SOGGA11 predicts that the neutral point defect v_Ir in Ir1 Pd1 Sn1 Zn1 (I-4m2) (supercell size: 32 atoms, reference: pure elements) has a formation energy of 0.5 eV.